Computed values

## Ga2BAl3N6 [P31m, no. 157]
LDA results
m_h* (harmonic average over directions): 0.594 m0

## HgClI [P-4m2, no. 115], sheared by +3% between the [100] and [001] axes
PBEsol+D3 results
remark: doubtful
m_h* (harmonic average over directions): 0.562 m0

## Cs2LiLuCl6 [R-3m, no. 166], under uniaxial strain of +2.4% in the [11-20] direction
PBE results
m_h* (harmonic average over directions): 1.633 m0

## HfTiO4 [I41md, no. 109]
PBEsol results
m_h* (harmonic average over directions): 2.217 m0